DFT results

Compound & Space group & Functional & Result \\
\hline
SrLaSeS & R3m & r2SCAN+rVV10 & number of electrons in occupied 5d states per La atom 2.1; number of electrons in occupied 4f states per La atom 0.2; centroid of the occupied La 4f PDOS (E$_{F}$ = 0) -2.96 eV; number of electrons in occupied 4p states per Se atom 4.9; centroid of the occupied Se 4p PDOS (E$_{F}$ = 0) -4.14 eV; number of electrons in occupied 3p states per S atom 4.9 \\
WO$_{3}$ & Cmcm & r2SCAN meta-GGA & number of electrons in occupied 5d states per W atom 3.0; normalized first moment of the occupied W 5d projected density of states about the VBM -4.51 eV; number of electrons in occupied 2p states per O atom 4.8; normalized first moment of the occupied O 2p projected density of states about the VBM -2.84 eV \\
K$_{4}$YAc$_{3}$O$_{8}$ & R-3m & r2SCAN meta-GGA & number of electrons in occupied 5f states per Ac atom 0.5; normalized first moment of the occupied Ac 5f projected density of states about the VBM -1.12 eV; number of electrons in occupied 2p states per O atom 4.9; normalized first moment of the occupied O 2p projected density of states about the VBM -1.18 eV \\
K2NaAlSb2 & Ibam & r2SCAN+rVV10 & number of electrons in occupied 3p states per K atom 6.0; normalized first moment of the occupied K 3p projected density of states about the VBM -14.65 eV; number of electrons in occupied 3p states per Al atom 2.0; number of electrons in occupied 5s states per Sb atom 1.6; normalized first moment of the occupied Sb 5s projected density of states about the VBM -8.31 eV; number of electrons in occupied 5p states per Sb atom 4.3 \\